| Compound | Symmetry | Case | Theory | Remark | Result |
|---|---|---|---|---|---|
| NiCo2Pd | P3m1 | - | GGA-PBEsol | - | E_f 0.1 eV/atom |
| Zn2GaAl | C2/m | -1.2% biaxial strain in the (001) plane | PET-MAD-S 1.6 (machine-learned potential) | - | strain energy 1.603 meV/atom; mean in-plane stress (negative in compression) -1.408 GPa |
| Rh6Pt | C2/m | - | PET-OMat-S (machine-learned potential) | - | Hill-averaged shear modulus G_H 135.5 GPa; Young's modulus (Voigt–Reuss–Hill average) 343.4 GPa; Poisson's ratio (Voigt–Reuss–Hill average) 0.267; speed of sound (longitudinal, polycrystalline) 5.617 km/s; S-wave velocity of the polycrystalline material 3.165 km/s; θ_D from the mean sound velocity 432.4 K |
| La2PdZnSb2O2 | P-4m2 | at the lattice parameters of La2PdZnAs2O2 | TM | - | DOS within ~0.2 eV of E_F 0.390 states/eV per atom |
| C38H40Cl6N6O2S2 | P-1 | at 1 GPa | DFT-LDA | doubtful: the cell isn't fully relaxed | hole eff. mass (directional harmonic avg.) 0.712 mₑ |
| Al2CoCu2 | I4/mmm | - | MS-PBEl | doubtful: it includes the strain energy of another functional's geometry | E_f -0.4 eV/atom |
| Be2CuScTe4 | Aem2 | - | SevenNet-0+D3(BJ) (machine-learned potential) | - | S-wave velocity of the polycrystalline material 1.139 km/s; θ_D from the mean sound velocity 130.9 K |
| ZrMo2Se8 | P-3m1 | - | GFN1-xTB (tight binding) | - | atomic volume 28 Å^3/atom |
| K2CuC2O6 | Fdd2 | at a pressure of 6 GPa | r2SCAN+D3(BJ) | - | max. atomic spin moment m_s 0.666 μ_B |
| V3Ti2Se7Te3 | P3m1 | at the lattice parameters of Hf3Ti2Se7Te3 | r2SCAN+rVV10 | - | mean nearest-neighbour (NN) spacing 2.606 Å; mean distance d_avg of the 6 nearest atoms from the V site 2.628 Å |
| Sc6Zn4CdSi | Cmmm | - | DFT-LDA | - | DOS within ~0.4 eV of E_F 0.760 states/eV per atom |
| BaOCl | C2/m | - | r²SCAN | - | average distance from the O site to the atoms in its nearest-neighbour shell 1.521 Å |